Relaxed structures from a DFT study of the reaction SiH2I2* → SiHI2* + H* on Si-terminated NiSi2(111) precovered with 8.7 Cl per nm²

They can include metastable forms and reference structures, such as a clean host or a free molecule. Learned potentials proposed many of the starting structures, and made any amorphous part.

A slab (Cl10Ni36Si72), relaxed in rev-vdW-DF2 with the first 54 atoms held:
118
Lattice="11.5344 0 0 -5.7672 9.9891 0 0 0 30" pbc="T T F"
Si 0 2.22 6
Si 3.845 2.22 6
Si 7.69 2.22 6
Si -1.922 5.55 6
Si 1.922 5.55 6
Si 5.767 5.55 6
Si -3.845 8.879 6
Si 0 8.879 6
Si 3.845 8.879 6
Ni 1.922 1.11 6.785
Ni 5.767 1.11 6.785
Ni 9.612 1.11 6.785
Ni 0 4.44 6.785
Ni 3.845 4.44 6.785
Ni 7.69 4.44 6.785
Ni -1.922 7.769 6.785
Ni 1.922 7.769 6.785
Ni 5.767 7.769 6.785
Si 0 0 7.57
Si 3.845 0 7.57
Si 7.69 0 7.57
Si -1.922 3.33 7.57
Si 1.922 3.33 7.57
Si 5.767 3.33 7.57
Si -3.845 6.659 7.57
Si 0 6.659 7.57
Si 3.845 6.659 7.57
Si 1.922 1.11 9.139
Si 5.767 1.11 9.139
Si 9.612 1.11 9.139
Si 0 4.44 9.139
Si 3.845 4.44 9.139
Si 7.69 4.44 9.139
Si -1.922 7.769 9.139
Si 1.922 7.769 9.139
Si 5.767 7.769 9.139
Ni 0 0 9.924
Ni 3.845 0 9.924
Ni 7.69 0 9.924
Ni -1.922 3.33 9.924
Ni 1.922 3.33 9.924
Ni 5.767 3.33 9.924
Ni -3.845 6.659 9.924
Ni 0 6.659 9.924
Ni 3.845 6.659 9.924
Si 0 2.22 10.709
Si 3.845 2.22 10.709
Si 7.69 2.22 10.709
Si -1.922 5.55 10.709
Si 1.922 5.55 10.709
Si 5.767 5.55 10.709
Si -3.845 8.879 10.709
Si 0 8.879 10.709
Si 3.845 8.879 10.709
Si 7.718 0.002 12.276
Si -1.901 3.303 12.287
Si 1.95 3.312 12.306
Si 5.781 3.312 12.276
Si -3.833 6.638 12.286
Si 0.035 6.652 12.308
Si 3.865 6.661 12.286
Si -5.75 9.963 12.278
Si -1.887 9.957 12.283
Ni 3.873 2.17 13.008
Ni 7.704 2.223 13.03
Ni 5.777 5.537 13.033
Ni -3.829 8.848 13.04
Ni 3.859 8.884 13.042
Ni 0.011 2.174 13.051
Ni -1.913 5.529 13.057
Ni 1.966 5.555 13.073
Ni 0.055 8.876 13.066
Si 1.949 1.079 13.849
Si 0.031 4.407 13.756
Si -1.882 7.773 13.778
Si 5.76 7.751 13.847
Si 5.816 1.099 13.939
Si 9.596 1.101 13.923
Si 3.886 4.387 13.861
Si 7.693 4.426 13.889
Si 1.975 7.772 13.937
Si 3.89 2.108 15.386
Si 7.693 2.277 15.421
Si 5.818 5.48 15.442
Si 0.035 2.132 15.479
Si -1.831 5.543 15.493
Si 2.041 5.453 15.532
Si -3.803 8.855 15.455
Si 0.14 8.912 15.532
Si 3.863 8.898 15.459
Ni 0.089 4.368 15.975
Ni -1.817 7.792 15.999
Ni 1.973 1.049 16.133
Ni 3.936 4.267 16.132
Ni 5.783 7.746 16.093
Ni 9.585 1.119 16.227
Ni 7.818 4.507 16.171
Ni 2.035 7.629 16.214
Ni 5.843 1.143 16.28
Si -1.765 3.325 16.938
Si 0.028 6.556 16.864
Si -3.753 6.778 16.892
Si 1.958 3.256 16.955
Si 4.015 6.456 16.975
Si -1.851 9.948 16.994
Si 5.785 9.95 16.959
Si 7.726 0.672 17.61
Si 5.199 2.972 17.591
Cl 6.903 4.122 18.229
Cl 2.08 8.602 18.277
Cl -0.159 6.473 18.923
Cl -1.617 3.526 18.99
Cl 1.604 3.454 18.982
Cl -3.748 6.99 18.96
Cl -1.767 9.591 19.033
Cl 4.138 6.306 19.05
Cl 4.576 2.688 19.548
Cl 7.694 1.294 19.608
